{"formula": "Sr3Mg3N2Sb2", "sg": "Fmmm", "xc": "DFT (r2SCAN)", "remark": "doubtful: the cell and its end members may not have kept one structure", "mixing energy relative to Sr3NSb and Mg3NSb in the Pm-3m structure [meV atom⁻¹]": 86.61}
{"formula": "tetragonal Cd4SSe2Te", "sg": "P-4m2", "xc": "Stillinger-Weber (force field)", "softest optical mode frequency at q = 0 (negative if unstable) [cm⁻¹]": 61.85}
{"formula": "rhombohedral Ir4Fe", "sg": "R-3m", "xc": "PET-OMat-S (machine-learned potential)", "remark": "without LO-TO splitting", "ω_max(Γ) [cm⁻¹]": 273}
{"formula": "monoclinic PtTa2S4Se2", "sg": "C2/m", "xc": "HSE06+D3(BJ)", "volume [Å³ per atom]": 19}